Simulation summary

Crystal; Space group; Functional; Result
Np2SnCl8; C2/m, No. 12; r2SCAN+rVV10 shifted to the HSE06 gap; "n(0) 2.00; ion-clamped dielectric constant 3.98; refractive index n (λ = 589 nm) 2.06; birefringence Δn at long wavelengths 0.157; Δn at 589 nm 0.189; Abbe number (νd) 20"
Hf2ZrN4; Cmcm, No. 63; r2SCAN shifted to the HSE06 gap; "n(0) 3.10; ion-clamped dielectric constant 9.64; refractive index n (λ = 589 nm) 3.42; birefringence Δn at long wavelengths 0.391; Δn at 589 nm 0.822; direct absorption onset at α = 1 μm⁻¹ 1.55 eV"
C16H39NaO6Si3; R3, No. 146; r2SCAN+rVV10 shifted to the HSE06 gap; "n(0) 1.59; ion-clamped dielectric constant 2.52; refractive index n (λ = 589 nm) 1.60; birefringence Δn at long wavelengths 0.016; Δn at 589 nm 0.018; Abbe number (νd) 52"
orthorhombic BiTaO4; -; r2SCAN shifted to the HSE06 gap; "n(0) 2.23; ion-clamped dielectric constant 4.96; refractive index n (λ = 589 nm) 2.29; birefringence Δn at long wavelengths 0.032; Δn at 589 nm 0.037; Abbe number (νd) 26"
C14H14N2; P-1, No. 2; r2SCAN+rVV10 shifted to the HSE06 gap; "n(0) 1.82; ion-clamped dielectric constant 3.32; refractive index n (λ = 589 nm) 1.89; birefringence Δn at long wavelengths 0.358; Δn at 589 nm 0.435; Abbe number (νd) 16"
C11H7ClN4O; P-1, No. 2; r2SCAN+rVV10 shifted to the HSE06 gap; "n(0) 1.88; ion-clamped dielectric constant 3.52; refractive index n (λ = 589 nm) 1.97; birefringence Δn at long wavelengths 0.585; Δn at 589 nm 0.717; Abbe number (νd) 11"
C8H9BrOS; P-1; r2SCAN+rVV10 shifted to the HSE06 gap; "n(0) 1.75; ion-clamped dielectric constant 3.08; refractive index n (λ = 589 nm) 1.78; birefringence Δn at long wavelengths 0.086; Δn at 589 nm 0.095; Abbe number (νd) 42"
Rb2NaRhBr6; P-3m1; r2SCAN+rVV10 shifted to the HSE06 gap; "n(0) 1.89; ion-clamped dielectric constant 3.57; refractive index n (λ = 589 nm) 1.97; birefringence Δn at long wavelengths 0.034; Δn at 589 nm 0.049; Abbe number (νd) 14"
SrAl2(SeO3)4; P-1, No. 2; r2SCAN shifted to the HSE06 gap; "n(0) 1.83; ion-clamped dielectric constant 3.34; refractive index n (λ = 589 nm) 1.86; birefringence Δn at long wavelengths 0.132; Δn at 589 nm 0.142; Abbe number (νd) 42"
CrSn2F6; P-1; r2SCAN+U+rVV10 shifted to the HSE06 gap; "n(0) 1.80; ion-clamped dielectric constant 3.22; refractive index n (λ = 589 nm) 1.84; birefringence Δn at long wavelengths 0.125; Δn at 589 nm 0.157; Abbe number (νd) 23"
KCdVCl6; Cc, No. 9; r2SCAN+U+rVV10 shifted to the HSE06 gap; "n(0) 1.74; ion-clamped dielectric constant 3.03; refractive index n (λ = 589 nm) 1.78; birefringence Δn at long wavelengths 0.028; Δn at 589 nm 0.032; Abbe number (νd) 28"
K3BiSe3; P2_13, No. 198; r2SCAN+rVV10 shifted to the HSE06 gap; "n(0) 2.25; ion-clamped dielectric constant 5.05; refractive index n (λ = 589 nm) 2.47; Abbe number (νd) 5.9; direct absorption onset at α = 1 μm⁻¹ 2.88 eV; calculated absorption onset relative to the band gap 0.01 eV"